rev-vdW-DF2 run on Ga_Si in Ti5Si3(0001) (Si/Ti-terminated, site depth 5.1 Å) finished: perpendicular height of gallium measured from the outermost atoms of the clean surface = -5.11 angstrom, off-site relaxation distance of gallium = 0.02 angstrom, Ga–Ti NN distance = 2.59 angstrom, Ga–Si NN distance = 2.97 angstrom, partial charge on Ga from Bader analysis = -1.36 e, largest atomic displacement in the host lattice = 0.07 angstrom
rev-vdW-DF2 run on single gallium atom substituted into the titanium lattice 2.2 Å beneath the (0001) face (remark: magnetic, but relaxed without spin) finished: perpendicular height of gallium measured from the outermost atoms of the clean surface = -2.29 angstrom, off-site relaxation distance of gallium = 0.12 angstrom, Ga–Ti NN distance = 2.73 angstrom, partial charge on Ga from Bader analysis = -1.33 e, largest atomic displacement in the host lattice = 0.12 angstrom